First-principles data

rutile TiO2 supercell (8 formula units) with 2 Al and 1 Mo substituting for Ti atoms, lowest-energy ordering found, stress-free Imm2 structure, ideal rutile setting with a ≤ b, clamped single-domain response at 0 K by LDA (remark: the same calculation in r2SCAN+rVV10 missed its lab check; functionals give different space groups; the cell is polar, so this may be a frozen ferroelectric's response; undoped rutile TiO2 comes out much too soft) -> secant permittivity along b between ±1 MV/cm 102, field-induced polarization at 1 MV/cm along the b axis, for the stiffer field polarity 8.18 μC/cm², energy storage density at 1 MV/cm along b, in the stiffer direction 3.72 J/cm³, induced polarization ΔP at E = 1 MV/cm in the more polarizable sense of b 9.68 μC/cm², W_st (1 MV/cm, E ∥ b, softer sense) 4.75 J/cm³
GdScO3 in its perovskite form, (110) thin film at a biaxial misfit strain of +2%, Pnma symmetry, a ≤ b in pseudocubic notation, single-domain state at 0 K, mechanically clamped by PBEsol (remark: not checked against measurements) -> relative permittivity normal to the film between −1 and +1 MV/cm 24.6, electric-field-induced polarisation normal to the film plane at 1 MV/cm 2.09 μC/cm², volumetric energy storage density (ESD) at 1 MV/cm applied across the film thickness 1.04 J/cm³
anatase TiO2 co-doped with 1 Lu substituting for Ti and 1 interstitial H per 16 formula units, lowest-energy arrangement found, stress-free, space group Pm, axes of the ideal anatase cell with a ≤ b, single domain at 0 K, clamped strain by PBEsol (remark: the same calculation in r2SCAN+rVV10 missed its lab check; seems to include a switch that may be irreversible) -> secant permittivity along a between ±1 MV/cm 81.0, a-axis polarisation induced by a field of 1 MV/cm in the less polarisable sense 5.14 μC/cm², stored energy density ∫E dP from 0 to 1 MV/cm along a, in the stiffer sense 2.53 J/cm³, P_ind at 1 MV/cm along the more polarizable of +a and −a 9.02 μC/cm², energy storage density at 1 MV/cm along the a axis, in the softer sense 3.49 J/cm³
rutile-type TiO2 with 1 Sb on the Ti sublattice and 1 N on the O sublattice per 16-formula-unit cell, lowest-energy arrangement found, fully relaxed cell, space group Fmm2, ideal rutile cell axes a ≤ b, monodomain at 0 K, strain held fixed by LDA (remark: the same calculation in r2SCAN+rVV10 missed its lab check; functionals disagree on whether it's polar; the cell is polar, so this may be a frozen ferroelectric's response; undoped rutile TiO2 comes out much too soft) -> secant permittivity along c between ±1 MV/cm 236, induced polarization along c at 1 MV/cm 20.79 μC/cm², energy storage density at 1 MV/cm along c 8.42 J/cm³
anatase-phase TiO2 in which 1 In and 1 P replace Ti atoms in a cell of 16 formula units, lowest-energy arrangement found, stress-free, space group Pm, axes of the ideal anatase cell with a ≤ b, single domain at 0 K, clamped strain by LDA (remark: the same calculation in r2SCAN+rVV10 missed its lab check; the cell is polar, so this may be a frozen ferroelectric's response) -> secant permittivity along a between ±1 MV/cm 55.2, field-induced polarization along a at 1 MV/cm 4.80 μC/cm², energy stored per unit volume at 1 MV/cm in the a direction 2.31 J/cm³
Be-substituted rocksalt MgO (8 Be_Mg per 16-f.u. cell), single-domain crystal at 0 K modeled by one zero-stress SQS, strain held fixed, space group P1, pseudocubic lattice constants a ≤ b ≤ c by r²SCAN+rVV10 with PBEsol's Born charges and ε∞ (remark: not checked against measurements; the rock-salt cell is probably only metastable; the rock-salt cell is far from its ideal form; r2SCAN+rVV10 misses the rise in permittivity seen in real (Be,Mg)O films) -> secant permittivity along a between ±1 MV/cm 9.40, a-axis polarisation induced by a field of 1 MV/cm in the less polarisable sense 0.74 μC/cm², stored energy density ∫E dP from 0 to 1 MV/cm along a, in the stiffer sense 0.37 J/cm³, P_ind at 1 MV/cm along the more polarizable of +a and −a 0.75 μC/cm², energy storage density at 1 MV/cm along the a axis, in the softer sense 0.37 J/cm³
perovskite BaTiO3 with 4 K for Ba and 4 Ta for Ti in 8 formula units, one quasi-random cell, stress-free, space group Cc, pseudocubic axes a ≤ b ≤ c, single domain at 0 K and fixed strain by r²SCAN+rVV10 with PBEsol's Born charges and ε∞ (remark: this method missed its lab check; seems to include a switch that may be irreversible; the cell is polar, so this may be a frozen ferroelectric's response) -> secant permittivity along a between ±1 MV/cm 104, a-axis polarisation induced by a field of 1 MV/cm in the less polarisable sense 6.55 μC/cm², stored energy density ∫E dP from 0 to 1 MV/cm along a, in the stiffer sense 2.96 J/cm³, P_ind at 1 MV/cm along the more polarizable of +a and −a 11.71 μC/cm², energy storage density at 1 MV/cm along the a axis, in the softer sense 5.34 J/cm³
anatase TiO2/SnO2 (001) superlattice, alternating 5 and 1 cation layers, stress-free, SG I-4m2, undistorted anatase axes (a ≤ b), single-domain, T = 0 K, clamped lattice by PBEsol (remark: the same calculation in r2SCAN+rVV10 missed its lab check) -> relative permittivity perpendicular to the layers, evaluated between ±1 MV/cm 21.3, out-of-plane polarisation induced by a field of 1 MV/cm 1.80 μC/cm², stored energy density U at 1 MV/cm along the stacking direction 0.90 J/cm³
perovskite CaTiO3 with 2 Bi for Ca and 2 Sc for Ti in 8 formula units, one quasi-random cell, stress-free, space group P1, pseudocubic axes a ≤ b ≤ c, single domain at 0 K and fixed strain by PBEsol (remark: the same calculation in r2SCAN+rVV10 missed its lab check; the perovskite cell's tilts and polarity may come from its cation order; seems to include a switch that may be irreversible; the cell is polar, so this may be a frozen ferroelectric's response; r2SCAN+rVV10 overestimates undoped CaTiO3's permittivity) -> secant permittivity along b between ±1 MV/cm 150, field-induced polarization at 1 MV/cm along the b axis, for the stiffer field polarity 6.80 μC/cm², energy storage density at 1 MV/cm along b, in the stiffer direction 3.24 J/cm³, induced polarization ΔP at E = 1 MV/cm in the more polarizable sense of b 19.63 μC/cm², W_st (1 MV/cm, E ∥ b, softer sense) 8.94 J/cm³
perovskite BaZrO3 supercell of 8 formula units with 2 O replaced by N and another 1 O removed, lowest-energy config. found, stress = 0, SG Pm, pseudocubic a ≤ b ≤ c, single domain, 0 K, const. strain by PBEsol (remark: not checked against measurements; functionals disagree on whether it's polar; the cell is polar, so this may be a frozen ferroelectric's response; its symmetry isn't settled) -> secant permittivity along a between ±1 MV/cm 53.1, field-induced polarization along a at 1 MV/cm 4.61 μC/cm², energy stored per unit volume at 1 MV/cm in the a direction 1.81 J/cm³